Simulation summary

crystal & symmetry & case & method & theoretical width of the largest electronic gap close to EF [eV] & theoretical energy gap between occupied and unoccupied states [eV] \\
\hline
Na₂CoSnO₄ & C2/m & neutral Sn-site vacancy, 32-atom cell & DFT-PBE & 0.402 & 0.122 \\